First-principles data

AgSb3 (R-3m) by the Boltzmann equation for a metal (on r2SCAN's electron-phonon coupling, with PBEsol's spin-orbit correction) => r2SCAN electron mean free path at 300 K, including any spin-orbit correction 4.4 nm, phonon contribution to the electrical resistivity at 300 K at the r2SCAN level, with any spin-orbit coupling (SOC) correction included 24.64 micro-ohm cm, electrical resistivity of a square nanowire 8 nm wide at 300 K (r2SCAN, with any SOC correction) 35.5 micro-ohm cm, electron transport relaxation time τ<sub>tr</sub> at 300 K (Drude model, r2SCAN, incl. any SOC correction) 3.7 fs, ρ<sub>max</sub>/ρ<sub>min</sub> over directions (r2SCAN, SOC-corrected where applicable) 1.20, phonon-limited resistivity at 300 K along the most conductive direction (r2SCAN, with any spin-orbit correction) 21.88 micro-ohm cm
HfZr3N4 (R-3m) by the Boltzmann equation for a metal (on r2SCAN's electron-phonon coupling, with PBEsol's spin-orbit correction) => r2SCAN electron mean free path at 300 K, including any spin-orbit correction 4.6 nm, phonon contribution to the electrical resistivity at 300 K at the r2SCAN level, with any spin-orbit coupling (SOC) correction included 17.46 micro-ohm cm, electrical resistivity of a square nanowire 8 nm wide at 300 K (r2SCAN, with any SOC correction) 25.6 micro-ohm cm, electron transport relaxation time τ<sub>tr</sub> at 300 K (Drude model, r2SCAN, incl. any SOC correction) 4.4 fs, resistivity anisotropy ρ<sub>max</sub>/ρ<sub>min</sub> 1.14, e-ph-limited resistivity at 300 K, minimised over current direction 16.77 micro-ohm cm
Zn<sub>2</sub>Ti<sub>5</sub>N<sub>3</sub> (#166) by phonons alone in r2SCAN, at 300 K => r2SCAN electron mean free path at 300 K, including any spin-orbit correction 5.7 nm, phonon contribution to the electrical resistivity at 300 K at the r2SCAN level, with any spin-orbit coupling (SOC) correction included 51.43 micro-ohm cm
CsCl-type YRh by phonons alone in r2SCAN, at 300 K => r2SCAN electron mean free path at 300 K, including any spin-orbit correction 28.4 nm, intrinsic (phonon-limited) resistivity ρ at 300 K 5.92 micro-ohm cm
BaPd<sub>2</sub>P<sub>2</sub> (#139) by phonons alone in r2SCAN, at 300 K => r2SCAN electron mean free path at 300 K, including any spin-orbit correction 2.3 nm, phonon contribution to the electrical resistivity at 300 K at the r2SCAN level, with any spin-orbit coupling (SOC) correction included 78.61 micro-ohm cm
Hf<sub>4</sub>MoN<sub>4</sub> (#87) by the Boltzmann equation for a metal (on r2SCAN's electron-phonon coupling, with PBEsol's spin-orbit correction) => r2SCAN electron mean free path at 300 K, including any spin-orbit correction 11.4 nm, phonon contribution to the electrical resistivity at 300 K at the r2SCAN level, with any spin-orbit coupling (SOC) correction included 40.32 micro-ohm cm, electrical resistivity of a square nanowire 8 nm wide at 300 K (r2SCAN, with any SOC correction) 63.1 micro-ohm cm, electron transport relaxation time τ<sub>tr</sub> at 300 K (Drude model, r2SCAN, incl. any SOC correction) 14.4 fs, resistivity anisotropy ρ<sub>max</sub>/ρ<sub>min</sub> 3.16, e-ph-limited resistivity at 300 K, minimised over current direction 31.13 micro-ohm cm
Sc<sub>5</sub>AsSe<sub>4</sub> (#71) by phonons alone in r2SCAN, at 300 K => r2SCAN electron mean free path at 300 K, including any spin-orbit correction 3.2 nm, intrinsic (phonon-limited) resistivity ρ at 300 K 37.46 micro-ohm cm
CsCl-type OsSi by the Boltzmann equation for a metal (on r2SCAN's electron-phonon coupling, with PBEsol's spin-orbit correction) => r2SCAN electron mean free path at 300 K, including any spin-orbit correction 37.8 nm, intrinsic (phonon-limited) resistivity ρ at 300 K 6.96 micro-ohm cm, electron transport relaxation time τ<sub>tr</sub> at 300 K (Drude model, r2SCAN, incl. any SOC correction) 31.2 fs, ρ<sub>max</sub>/ρ<sub>min</sub> over directions (r2SCAN, SOC-corrected where applicable) 1.00, phonon-limited resistivity at 300 K along the most conductive direction (r2SCAN, with any spin-orbit correction) 6.96 micro-ohm cm
Ti<sub>3</sub>AlO (#63) by phonons alone in r2SCAN, at 300 K => r2SCAN electron mean free path at 300 K, including any spin-orbit correction 3.8 nm, intrinsic (phonon-limited) resistivity ρ at 300 K 48.96 micro-ohm cm
BaN (#12) by phonons alone in r2SCAN, at 300 K => r2SCAN electron mean free path at 300 K, including any spin-orbit correction 3.6 nm, phonon contribution to the electrical resistivity at 300 K at the r2SCAN level, with any spin-orbit coupling (SOC) correction included 74.45 micro-ohm cm
Hf<sub>2</sub>Pd (#139) by the Boltzmann equation for a metal (on r2SCAN's electron-phonon coupling, with PBEsol's spin-orbit correction) => r2SCAN electron mean free path at 300 K, including any spin-orbit correction 7.7 nm, phonon contribution to the electrical resistivity at 300 K at the r2SCAN level, with any spin-orbit coupling (SOC) correction included 18.07 micro-ohm cm, electrical resistivity of a square nanowire 8 nm wide at 300 K (r2SCAN, with any SOC correction) 31.3 micro-ohm cm, electron transport relaxation time τ<sub>tr</sub> at 300 K (Drude model, r2SCAN, incl. any SOC correction) 12.5 fs, resistivity anisotropy ρ<sub>max</sub>/ρ<sub>min</sub> 1.23, e-ph-limited resistivity at 300 K, minimised over current direction 16.94 micro-ohm cm
Sc2ZnGe2 (P4/mbm) by phonons alone in r2SCAN, at 300 K => r2SCAN electron mean free path at 300 K, including any spin-orbit correction 7.5 nm, phonon contribution to the electrical resistivity at 300 K at the r2SCAN level, with any spin-orbit coupling (SOC) correction included 38.37 micro-ohm cm
ScHf<sub>2</sub>N<sub>3</sub> (#164) by the Boltzmann equation for a metal (on r2SCAN's electron-phonon coupling, with PBEsol's spin-orbit correction) => r2SCAN electron mean free path at 300 K, including any spin-orbit correction 6.7 nm, intrinsic (phonon-limited) resistivity ρ at 300 K 15.07 micro-ohm cm, electrical resistivity of a square nanowire 8 nm wide at 300 K (r2SCAN, with any SOC correction) 24.9 micro-ohm cm, electron transport relaxation time τ<sub>tr</sub> at 300 K (Drude model, r2SCAN, incl. any SOC correction) 6.5 fs, ρ<sub>max</sub>/ρ<sub>min</sub> over directions (r2SCAN, SOC-corrected where applicable) 1.14, phonon-limited resistivity at 300 K along the most conductive direction (r2SCAN, with any spin-orbit correction) 14.46 micro-ohm cm
ScTi<sub>2</sub>N<sub>2</sub> (#71) by phonons alone in r2SCAN, at 300 K => r2SCAN electron mean free path at 300 K, including any spin-orbit correction 5.6 nm, phonon contribution to the electrical resistivity at 300 K at the r2SCAN level, with any spin-orbit coupling (SOC) correction included 26.68 micro-ohm cm
AgSn<sub>4</sub>Se<sub>5</sub> (#87) by the Boltzmann equation for a metal (on r2SCAN's electron-phonon coupling, with PBEsol's spin-orbit correction) => r2SCAN electron mean free path at 300 K, including any spin-orbit correction 3.2 nm, phonon contribution to the electrical resistivity at 300 K at the r2SCAN level, with any spin-orbit coupling (SOC) correction included 99.48 micro-ohm cm, electrical resistivity of a square nanowire 8 nm wide at 300 K (r2SCAN, with any SOC correction) 75.8 micro-ohm cm, electron momentum relaxation time at 300 K (Drude model) 4.78 fs, ρ<sub>max</sub>/ρ<sub>min</sub> over directions (r2SCAN, SOC-corrected where applicable) 2.65, phonon-limited resistivity at 300 K along the most conductive direction (r2SCAN, with any spin-orbit correction) 58.19 micro-ohm cm
TaMoN (#129) by the Boltzmann equation for a metal (on r2SCAN's electron-phonon coupling, with PBEsol's spin-orbit correction) => r2SCAN electron mean free path at 300 K, including any spin-orbit correction 16.1 nm, intrinsic (phonon-limited) resistivity ρ at 300 K 12.50 micro-ohm cm, electrical resistivity of a square nanowire 8 nm wide at 300 K (r2SCAN, with any SOC correction) 24.9 micro-ohm cm, electron transport relaxation time τ<sub>tr</sub> at 300 K (Drude model, r2SCAN, incl. any SOC correction) 13.5 fs, ρ<sub>max</sub>/ρ<sub>min</sub> over directions (r2SCAN, SOC-corrected where applicable) 7.72, phonon-limited resistivity at 300 K along the most conductive direction (r2SCAN, with any spin-orbit correction) 8.87 micro-ohm cm
Sr<sub>5</sub>Al<sub>5</sub>Si (#187) by phonons alone in r2SCAN, at 300 K => r2SCAN electron mean free path at 300 K, including any spin-orbit correction 5.7 nm, phonon contribution to the electrical resistivity at 300 K at the r2SCAN level, with any spin-orbit coupling (SOC) correction included 67.72 micro-ohm cm
CaGaSn (#194) by the Boltzmann equation for a metal (on r2SCAN's electron-phonon coupling, with PBEsol's spin-orbit correction) => r2SCAN electron mean free path at 300 K, including any spin-orbit correction 23.4 nm, phonon contribution to the electrical resistivity at 300 K at the r2SCAN level, with any spin-orbit coupling (SOC) correction included 45.66 micro-ohm cm, electrical resistivity of a square nanowire 8 nm wide at 300 K (r2SCAN, with any SOC correction) 101.7 micro-ohm cm, electron transport relaxation time τ<sub>tr</sub> at 300 K (Drude model, r2SCAN, incl. any SOC correction) 37.9 fs, resistivity anisotropy ρ<sub>max</sub>/ρ<sub>min</sub> 1.42, e-ph-limited resistivity at 300 K, minimised over current direction 36.60 micro-ohm cm
La3As2Se (Immm) by phonons alone in r2SCAN, at 300 K => r2SCAN electron mean free path at 300 K, including any spin-orbit correction 11.8 nm, phonon contribution to the electrical resistivity at 300 K at the r2SCAN level, with any spin-orbit coupling (SOC) correction included 21.76 micro-ohm cm
SrSn<sub>4</sub> (#63) by the Boltzmann equation for a metal (on r2SCAN's electron-phonon coupling, with PBEsol's spin-orbit correction) => r2SCAN electron mean free path at 300 K, including any spin-orbit correction 3.3 nm, phonon contribution to the electrical resistivity at 300 K at the r2SCAN level, with any spin-orbit coupling (SOC) correction included 52.37 micro-ohm cm, electrical resistivity of a square nanowire 8 nm wide at 300 K (r2SCAN, with any SOC correction) 51.2 micro-ohm cm, electron momentum relaxation time at 300 K (Drude model) 3.77 fs, ρ<sub>max</sub>/ρ<sub>min</sub> over directions (r2SCAN, SOC-corrected where applicable) 1.85, phonon-limited resistivity at 300 K along the most conductive direction (r2SCAN, with any spin-orbit correction) 37.80 micro-ohm cm
V<sub>2</sub>B<sub>3</sub> (#63) by phonons alone in r2SCAN, at 300 K => r2SCAN electron mean free path at 300 K, including any spin-orbit correction 8.6 nm, intrinsic (phonon-limited) resistivity ρ at 300 K 13.00 micro-ohm cm
Ti<sub>4</sub>N<sub>5</sub> (#87) by phonons alone in r2SCAN, at 300 K => r2SCAN electron mean free path at 300 K, including any spin-orbit correction 2.9 nm, intrinsic (phonon-limited) resistivity ρ at 300 K 76.22 micro-ohm cm
BaInSn (#194) by the Boltzmann equation for a metal (on r2SCAN's electron-phonon coupling, with PBEsol's spin-orbit correction) => r2SCAN electron mean free path at 300 K, including any spin-orbit correction 10.0 nm, phonon contribution to the electrical resistivity at 300 K at the r2SCAN level, with any spin-orbit coupling (SOC) correction included 119.44 micro-ohm cm, electrical resistivity of a square nanowire 8 nm wide at 300 K (r2SCAN, with any SOC correction) 183.6 micro-ohm cm, electron transport relaxation time τ<sub>tr</sub> at 300 K (Drude model, r2SCAN, incl. any SOC correction) 16.0 fs, ρ<sub>max</sub>/ρ<sub>min</sub> over directions (r2SCAN, SOC-corrected where applicable) 1.01, phonon-limited resistivity at 300 K along the most conductive direction (r2SCAN, with any spin-orbit correction) 119.06 micro-ohm cm
TaMoTe<sub>4</sub> (#31) by the Boltzmann equation for a metal (on r2SCAN's electron-phonon coupling, with PBEsol's spin-orbit correction) => r2SCAN electron mean free path at 300 K, including any spin-orbit correction 4.1 nm, phonon contribution to the electrical resistivity at 300 K at the r2SCAN level, with any spin-orbit coupling (SOC) correction included 97.46 micro-ohm cm, electrical resistivity of a square nanowire 8 nm wide at 300 K (r2SCAN, with any SOC correction) 66.7 micro-ohm cm, electron transport relaxation time τ<sub>tr</sub> at 300 K (Drude model, r2SCAN, incl. any SOC correction) 11.1 fs, resistivity anisotropy ρ<sub>max</sub>/ρ<sub>min</sub> 7.48, e-ph-limited resistivity at 300 K, minimised over current direction 50.59 micro-ohm cm
Th<sub>5</sub>Sc<sub>3</sub> (#123) by the Boltzmann equation for a metal (on r2SCAN's electron-phonon coupling, with PBEsol's spin-orbit correction) => r2SCAN electron mean free path at 300 K, including any spin-orbit correction 2.4 nm, phonon contribution to the electrical resistivity at 300 K at the r2SCAN level, with any spin-orbit coupling (SOC) correction included 85.16 micro-ohm cm, electrical resistivity of a square nanowire 8 nm wide at 300 K (r2SCAN, with any SOC correction) 84.3 micro-ohm cm, electron transport relaxation time τ<sub>tr</sub> at 300 K (Drude model, r2SCAN, incl. any SOC correction) 6.3 fs, ρ<sub>max</sub>/ρ<sub>min</sub> over directions (r2SCAN, SOC-corrected where applicable) 1.99, phonon-limited resistivity at 300 K along the most conductive direction (r2SCAN, with any spin-orbit correction) 71.03 micro-ohm cm
C15 HfW<sub>2</sub> by the Boltzmann equation for a metal (on r2SCAN's electron-phonon coupling, with PBEsol's spin-orbit correction) => r2SCAN electron mean free path at 300 K, including any spin-orbit correction 17.9 nm, intrinsic (phonon-limited) resistivity ρ at 300 K 10.36 micro-ohm cm, electrical resistivity of a square nanowire 8 nm wide at 300 K (r2SCAN, with any SOC correction) 29.9 micro-ohm cm, electron transport relaxation time τ<sub>tr</sub> at 300 K (Drude model, r2SCAN, incl. any SOC correction) 22.8 fs, ρ<sub>max</sub>/ρ<sub>min</sub> over directions (r2SCAN, SOC-corrected where applicable) 1.00, phonon-limited resistivity at 300 K along the most conductive direction (r2SCAN, with any spin-orbit correction) 10.36 micro-ohm cm
Sc<sub>3</sub>Te<sub>4</sub> (#160) by the Boltzmann equation for a metal (on r2SCAN's electron-phonon coupling, with PBEsol's spin-orbit correction) => r2SCAN electron mean free path at 300 K, including any spin-orbit correction 3.7 nm, phonon contribution to the electrical resistivity at 300 K at the r2SCAN level, with any spin-orbit coupling (SOC) correction included 118.91 micro-ohm cm, electrical resistivity of a square nanowire 8 nm wide at 300 K (r2SCAN, with any SOC correction) 99.4 micro-ohm cm, electron transport relaxation time τ<sub>tr</sub> at 300 K (Drude model, r2SCAN, incl. any SOC correction) 9.8 fs, resistivity anisotropy ρ<sub>max</sub>/ρ<sub>min</sub> 205.09, e-ph-limited resistivity at 300 K, minimised over current direction 79.47 micro-ohm cm
Sc<sub>2</sub>TiRe<sub>3</sub> (#166) by the Boltzmann equation for a metal (on r2SCAN's electron-phonon coupling, with PBEsol's spin-orbit correction) => r2SCAN electron mean free path at 300 K, including any spin-orbit correction 5.1 nm, phonon contribution to the electrical resistivity at 300 K at the r2SCAN level, with any spin-orbit coupling (SOC) correction included 24.86 micro-ohm cm, electrical resistivity of a square nanowire 8 nm wide at 300 K (r2SCAN, with any SOC correction) 30.6 micro-ohm cm, electron transport relaxation time τ<sub>tr</sub> at 300 K (Drude model, r2SCAN, incl. any SOC correction) 12.0 fs, resistivity anisotropy ρ<sub>max</sub>/ρ<sub>min</sub> 2.24, e-ph-limited resistivity at 300 K, minimised over current direction 20.28 micro-ohm cm
Li<sub>8</sub>CaCd<sub>4</sub> (#139) by phonons alone in r2SCAN, at 300 K => r2SCAN electron mean free path at 300 K, including any spin-orbit correction 7.3 nm, intrinsic (phonon-limited) resistivity ρ at 300 K 16.89 micro-ohm cm
ScHfGaGe3 (Amm2) by the Boltzmann equation for a metal (on r2SCAN's electron-phonon coupling, with PBEsol's spin-orbit correction) => r2SCAN electron mean free path at 300 K, including any spin-orbit correction 7.1 nm, intrinsic (phonon-limited) resistivity ρ at 300 K 20.71 micro-ohm cm, electrical resistivity of a square nanowire 8 nm wide at 300 K (r2SCAN, with any SOC correction) 26.2 micro-ohm cm, electron transport relaxation time τ<sub>tr</sub> at 300 K (Drude model, r2SCAN, incl. any SOC correction) 9.1 fs, ρ<sub>max</sub>/ρ<sub>min</sub> over directions (r2SCAN, SOC-corrected where applicable) 2.12, phonon-limited resistivity at 300 K along the most conductive direction (r2SCAN, with any spin-orbit correction) 15.50 micro-ohm cm
Ni6GeSi (P4/mmm) by phonons alone in r2SCAN, at 300 K => r2SCAN electron mean free path at 300 K, including any spin-orbit correction 9.7 nm, phonon contribution to the electrical resistivity at 300 K at the r2SCAN level, with any spin-orbit coupling (SOC) correction included 37.47 micro-ohm cm
LuPdGa<sub>2</sub> (#63) by the Boltzmann equation for a metal (on r2SCAN's electron-phonon coupling, with PBEsol's spin-orbit correction) => r2SCAN electron mean free path at 300 K, including any spin-orbit correction 8.1 nm, phonon contribution to the electrical resistivity at 300 K at the r2SCAN level, with any spin-orbit coupling (SOC) correction included 20.46 micro-ohm cm, electrical resistivity of a square nanowire 8 nm wide at 300 K (r2SCAN, with any SOC correction) 34.2 micro-ohm cm, electron momentum relaxation time at 300 K (Drude model) 11.0 fs, ρ<sub>max</sub>/ρ<sub>min</sub> over directions (r2SCAN, SOC-corrected where applicable) 1.16, phonon-limited resistivity at 300 K along the most conductive direction (r2SCAN, with any spin-orbit correction) 19.05 micro-ohm cm